Simulation summary

Crystal, Case, Method, Remark, (−1/−2) CTL above the VBM [eV], (−1/−2) CTL below the CBM [eV]
monoclinic hafnium dioxide, "fluorine–hydrogen complex (F_O–H_i), O site type: 4 × Hf at mean 2.20 Å, spin polarization 1 μB at q = -1 and 0 μB at q = -2, metastable minimum used for q = -1", HISS, it has rearranged away from the named sites; one charge is never the lowest (negative U); this method missed its lab check, 5.98, 0.60